Simulation summary

1. reaction Ru(dmbd)(CO)3* + O* → Ru(CH3C(CH)C(CH2)CH3)(CO)3* + OH* on Ru(10-15) precovered with 5.9 O per nm², 1.69 nm² cell, dmbd: 2,3-dimethylbutadiene: optB88-vdW//rev-vdW-DF2 (remark: the same calculation in rev-vdW-DF2 missed its lab check on clean surfaces' barriers; the layer rearranges into a higher form than its reference, and a lower one may exist; the search may have missed a lower arrangement of the layer; only an estimate, as no saddle converged) activation barrier from the separately adsorbed reactants 1.98 eV
2. Al3 Ga1 P4 (No. 215), Pt in an interstitial position (Pt_i), atomically ordered alloy: HSE06 hybrid DFT (remark: a lower state may be missing; a charge may not be stable; this method missed its lab check) highest stable charge 2 e